Compound  Symmetry  Method  Result
Al1 Ca4 P1  No. 13  r2SCAN  main component Vzz of the EFG tensor at Al 0.52 ×10²¹ V/m²; EFG asymmetry (Al) 0.78; Al quadrupolar coupling magnitude 1.86 MHz; highest-frequency Al NQR line 0.509 MHz; main component Vzz of the EFG tensor at P -1.64 ×10²¹ V/m²; EFG asymmetry (P) 0.18
Cs2BaCu2F7  I4/mmm  HSE06  largest sphere-integrated Cu moment magnitude 0.42 μB